{"formula": "Co8NiPd", "sg": "Pmmm", "case": "1 + 1 superlattice", "xc": "DFT (PBEsol)", "mean distance from Pd to its 12 nearest neighbours [Å]": 2.574}
{"formula": "monoclinic Pd3Pt3Cu4", "sg": "P2/c", "case": "2 + 2 superlattice", "xc": "r2SCAN meta-GGA", "mean distance from Pd to its 12 nearest neighbours [Å]": 2.737, "mean distance from Pt to its 12 nearest neighbours [Å]": 2.734}
{"formula": "orthorhombic Ni3Pd3Sn2", "sg": "Pmm2", "case": "1 + 1 superlattice", "xc": "r2SCAN meta-GGA", "mean distance from Pd to its 12 nearest neighbours [Å]": 2.743}